r²SCAN+rVV10 run on PhSH adsorbed on amorphous SiO2 with 4.1 F per nm², molecular adsorption, coverage 0.69 nm⁻² (remark: one small patch, and a learned potential made the glass; the surface is metastable, as it has a lower form) finished: shortest nonbonded S···F distance between adsorbate S and surface F = 3.21 Å